Compound	Case	Functional	Remark	Surface-normal component of the infrared intensity per cell [km/mol]
H-passivated Ge(100)-2×1 surface made up of H–Ge–Ge–H dimers	band of the rock of CH3 bonded to C (the 2nd highest in wavenumber of 4 such; 3 modes per cell) at the reacting site after the step Ge-H* + Hf(NEtMe)4 → Ge-Hf(NEtMe)3* + HNEtMe, 1.3 nm² supercell	r2SCAN+rVV10	not checked against measurements; this method's intensities are noisy on Si and Ge, and weak ones by twofold or more; the product may have lower forms	9.3
amorphous SiO2 slab bearing 4.1 OH per square nanometer of surface	band of the antisymmetric Si-O stretch of O bonded to two Si (the lower in wavenumber of 2 such; one mode per cell) at the reacting site after the step O-H* + O-SiH3* → (O)2SiH2* + H2 (earlier: SiH3(NiPr2) binds at O-H and loses NiPr2 as HNiPr2), 1.5 nm² supercell	rev-vdW-DF2	not checked against measurements; one small patch, and a learned potential made the glass; the product may have lower forms	19
hydroxylated (0001) surface of wurtzite ZnO with 5.6 bridging OH groups per nm²	band of the bend of OH bonded to three Zn (the higher in wavenumber of 2 such; one mode per cell) at the reacting site after the step O-H* + MoO2Cl2 → O-MoO2Cl* + HCl, 1.1 nm² supercell	rev-vdW-DF2	not checked against measurements; the slab has an unscreened polarization field; the product may have lower forms	0.1
2×1 Si(001) surface (clean except at the reaction site)	band of the bend of GeH bonded to Ge and two Si (4 modes per cell) at the reacting site before the step H* + H* → H2(g) (at the two atoms of one dimer (Ge-H and Ge-H)), 2.4 nm² supercell	r2SCAN+rVV10	not checked against measurements; this method's intensities are noisy on Si and Ge, and weak ones by twofold or more	0.0